DFT results

formula & symmetry & theory & result \\
\hline
scheelite-type EuWO$_{4}$ & - & r2SCAN & electron density of states mass 1.7 m_e; effective density of conduction states at 300 K 5.5e+19 per cm³; distance to the next conduction band of its spin 0.11 eV; distance to the conduction bottom of the other spin 0.33 eV; hole mass 40 m_e; hole density of states mass 27 m_e \\
monoclinic LiPaCl$_{6}$ & C2/m, no. 12 & r2SCAN+rVV10 & electron density of states mass 37 m_e; effective density of conduction states at 300 K 5.7e+21 per cm³; distance to the next conduction band 0.17 eV; hole mass 3.0 m_e; hole mass within layers 2.3 m_e; hole density of states mass 4.9 m_e \\
orthorhombic ZnAs & Pbca, no. 61 & r2SCAN & electron density of states mass 0.78 m_e; effective density of conduction states at 300 K 1.7e+19 per cm³; distance to the next conduction band 0.28 eV; hole mass 0.31 m_e; hole density of states mass 0.56 m_e; effective density of valence states at 300 K 1.1e+19 per cm³ \\
C6H6N10O10 & P21/c & r2SCAN+rVV10 & electron density of states mass 12 m_e; effective density of conduction states at 300 K 1e+21 per cm³; distance to the next conduction band 0.00 eV; hole mass 13 m_e; hole density of states mass 12 m_e; effective density of valence states at 300 K 1e+21 per cm³ \\
monoclinic Ca$_{2}$BiAlO$_{6}$ & P2$_{1}$/c, no. 14 & r2SCAN & electron density of states mass 0.73 m_e; effective density of conduction states at 300 K 1.6e+19 per cm³; distance to the next conduction band 0.87 eV; hole mass 4.1 m_e; hole density of states mass 6.8 m_e; effective density of valence states at 300 K 4.4e+20 per cm³ \\
trigonal BaGeTeO$_{6}$ & P$\bar{3}$1c, no. 163 & r2SCAN & electron density of states mass 0.51 m_e; effective density of conduction states at 300 K 9.1e+18 per cm³; distance to the next conduction band 0.45 eV; hole mass 4.7 m_e; hole density of states mass 14 m_e; effective density of valence states at 300 K 1.2e+21 per cm³ \\
KLi2PSe4 & I-42m & r2SCAN+rVV10 & electron density of states mass 0.54 m_e; effective density of conduction states at 300 K 9.9e+18 per cm³; distance to the next conduction band 1.96 eV; hole mass 1.6 m_e; hole density of states mass 1.6 m_e; effective density of valence states at 300 K 4.9e+19 per cm³ \\
monoclinic TbCuSnS$_{3}$ & P2$_{1}$/m, no. 11 & r2SCAN & electron density of states mass 1.0 m_e; effective density of conduction states at 300 K 2.7e+19 per cm³; distance to the next conduction band 0.18 eV; hole mass 1.1 m_e; hole density of states mass 1.1 m_e; effective density of valence states at 300 K 2.9e+19 per cm³ \\